Simulation summary

roquesite (CuInS2) (+2% (001) biaxial strain) was studied in HSE, where its strain component in the direction normal to (001) equals -2.519 %.

Within HSE, DyPtSb (F-43m, No. 216) is found to have a magnetization M of 1.67 μB/atom.

Within vdW-DF3-opt2, Sr2ScNbO6 (R-3, No. 148) is found to have a calculated electronic band gap of 3.07 eV.

Ta2Ru3Al (Cmmm, No. 65) was studied in optB88-vdW, where its volume equals 15.2 Å^3/atom.

Within HISS, hcp Al (P63/mmc, No. 194) (remark: doubtful: the k-mesh, or the interpolation on it, may be too coarse) is found to have an average DOS within approximately ±0.2 eV of the Fermi level of 0.354 states/eV per atom.

Within LDA, Na3Ir3SeS5 (Cm, No. 8) (remark: doubtful) is found to have a direction-averaged hole mass mh (harmonic mean) of 0.923 m0.

Within MACE-MPA-0 (machine-learned potential), TiSi3C4 (Cm, No. 8) is found to have a formation energy of -0.12 eV per atom.

Mg4SnTe5 (I4/mmm, No. 139) was studied in r²SCAN, where its volume equals 27.7 Å^3/atom.

Within GGA-PBEsol, FeIr7 (Fm-3m) (remark: not the ground state) is found to have a lowest zone-center optical phonon frequency (negative if imaginary) of 85.58 cm^-1.

Ti3Pt2Au (P4/mmm, No. 123) was studied in PET-OMat-S (machine-learned potential) (remark: without LO-TO splitting), where its highest Γ-point phonon frequency equals 218 cm^-1.

Pt4S5Te3 (P3m1) was studied in r²SCAN, where its average DOS within approximately ±0.4 eV of the Fermi level equals 0.211 states/eV per atom.

CdSnP2 chalcopyrite (sheared by +4.5% between the [001] and [100] axes) was studied in HSE, where its calculated minimum direct band gap equals 1.021 eV, its E_strained − E_unstrained equals 7.135 meV/atom and its shear component of the stress tensor equals 1.993 GPa. As measured, unstrained CdSnP2 (chalcopyrite, I-42d) has a band gap of 1.17 eV (298 K, direct).

Zr2TiSe3H3I3 (Cm) was studied in LDA (remark: doubtful: it includes the strain energy of another functional's geometry), where its formation energy equals -1.14 eV per atom.

MnSn2 (I4/mcm) was studied in N12, where its magnetization M equals 0.61 μB/atom.

Within HSE, Ca6PtO8 (Fm-3m) is found to have a calculated electronic band gap of 3.59 eV.

Within PET-OMat-S (machine-learned potential), NaAg4I5 (I4/mmm, No. 139) is found to have a lowest zone-center optical phonon frequency (negative if imaginary) of 18.82 cm^-1.

Sr2CaO3 (P-3m1, No. 164) was studied in PET-OMat-S (machine-learned potential), where its elastic modulus C44 equals 59.94 GPa, its Poisson's ratio (Voigt–Reuss–Hill average) equals 0.231, its polycrystalline longitudinal elastic wave velocity vl equals 6.127 km s⁻¹, its polycrystalline transverse sound velocity equals 3.623 km s⁻¹ and its θD from the mean sound velocity equals 469.9 K.

CsAuHgTe2 (Cmme, No. 67) was studied in r²SCAN, where its me* equals 0.48 m0.

Fe8Co2InSn (I4/mmm, No. 139) was studied in r2SCAN+rVV10, where its average DOS within approximately ±0.4 eV of the Fermi level equals 0.642 states/eV per atom, its spin polarization ratio near the Fermi energy equals -52.77 % and its maximum local spin moment equals 2.938 μB.

Ag2HgCl3I (P1, No. 1) was studied in PET-OMat-S (machine-learned potential) (remark: without LO-TO splitting), where its highest Γ-point phonon frequency equals 213 cm^-1.

Nb2PtAl3 (Cmmm) (+2% biaxial strain in the (001) plane, other dimensions held) was studied in HSE, where its average DOS within approximately ±0.2 eV of the Fermi level equals 0.271 states/eV per atom, its E_strained − E_unstrained equals 14.92 meV/atom and its mean in-plane stress σ∥ (positive = tensile) equals 7.135 GPa.

Within BEEF-vdW, NbTa5 (Cmmm, No. 65) is found to have an average DOS within approximately ±0.4 eV of the Fermi level of 1.395 states/eV per atom.

Na2BiInS4 (P2/m, No. 10) was studied in LDA, where its volume equals 21.6 Å^3/atom.

Si4GeC3 (P-43m, No. 215) was studied in PET-MAD-S 1.6 (machine-learned potential), where its lowest zone-center optical phonon frequency (negative if imaginary) equals 230.8 cm^-1.

Within LDA, Tl2Ga2AlAs5 (I-4m2, No. 119) is found to have a volume of 25.0 Å^3/atom.

HfFe4Pd (F-43m, No. 216) (sheared by +4.5% between the [110] and [001] axes) was studied in r²SCAN, where its lowest zone-center optical phonon frequency (negative if imaginary) equals 112.6 cm^-1.

Within PET-MAD-S 1.6 (machine-learned potential), ScMo2Si2 (P4/mbm, No. 127) is found to have a bulk modulus B0 of 174 GPa.

Within PBE0, Ag2MgSnCl6 (R3, No. 146) is found to have a volume of 25.1 Å^3/atom.

Ti2PtAu (P4/mmm, No. 123) (using the Ti2PtPd cell parameters) was studied in HSE, where its magnetization M equals 0.46 μB/atom.

LaPtGe2Al (I4mm, No. 107) (using the LaPtGe2Si cell parameters) was studied in GGA-PBEsol (remark: without LO-TO splitting), where its highest Γ-point phonon frequency equals 375 cm^-1.

Within RPA@r2SCAN, RbLiS (P-6m2, No. 187) is found to have a formation energy of -1.41 eV per atom.

Within revTPSS, Al2AsP (C222) is found to have a formation energy of -0.52 eV per atom.